Calculated properties

compound; space group; case; method; remark; binding energy to the dislocation (positive if they attract, Fermi level 0.48 eV above the valence band) [eV]; binding energy to the dislocation (positive if they attract, Fermi level 2.4 eV above the valence band) [eV]
SiC; #186; F_i at the C-terminated core of the 90° Shockley partial of a basal-plane dislocation, 4H polytype, Burgers vector 1/3⟨1-100⟩, line along ⟨11-20⟩, glide plane (0001), core structure: glide set, with the double-period reconstruction, one defect per 12.3 Å of line; r2SCAN meta-GGA; this method missed its lab check in Si; 2.91; 1.74